DFT results

Formula  System  Functional  Remark  Co-adsorption energy of both molecules before reaction (negative if bound) [eV]  Reaction energy (from the separated reactants to the separated products) [eV]  Reaction energy (from the separated reactants to the adsorbed products, before desorption) [eV]  Desorption energy of both gaseous products [eV]
SiO₂(0001) (α-quartz) with a surface hydroxyl density of 9.7 nm⁻² in the form of geminal silanols  etch step (*O)SiF3 + HF(g) + iPrOH(g) → *OH + CH3(CH(CH3)(OH))(g) + SiF4(g) (HF breaking the last Si-O back bond, with iPrOH as the proton's relay; once the site has reacted with 1 HF), cell area 1.44 nm²  r2SCAN+rVV10  not checked against measurements  -1.50  -0.22  -0.93  0.71